First-principles data

According to r2SCAN, Cs2Pt3Se4 (R-3m) has an electronic permittivity by r2SCAN of 5.84.